Computed values

With ωB97X-D3(BJ), we obtain for gaseous ZnHF⁺ (doublet, cation of: fluorohydridozinc) a r(Zn-H) of 1.998 Å, a r(Zn-F) of 1.716 Å and a θ_F-Zn-H of 179 °.
With PBE0-D3(BJ), we obtain for gaseous ZnH(SMe) an interatomic distance between the central zinc atom and the hydrogen atom of the ligand of 1.516 Å, an interatomic distance between the central zinc atom and the sulfur atom of the ligand of 2.151 Å, an IAO charge on the central Zn of 1.10 e and a net atomic charge of the central zinc atom by Bader partitioning of 0.78 e.
Calculations on gaseous [ZnHI]2 with PBE0-D3(BJ) yield an interatomic distance between the central zinc atom and the hydrogen atom of the ligand of 1.530 Å, an interatomic distance between the central zinc atom and the iodine atom of the ligand of 2.633 Å, an IAO charge on the central Zn of 1.12 e, a net atomic charge of the central zinc atom by Bader partitioning of 0.78 e and a d(M···M), M = central atom of 3.476 Å.
Calculations on gaseous ZnHI⁺ (doublet, cation of: hydridoiodozinc) with ωB97X-D3(BJ) yield a r(Zn-H) of 1.513 Å, a r(Zn-I) of 2.590 Å and a θ_H-Zn-I of 180 °.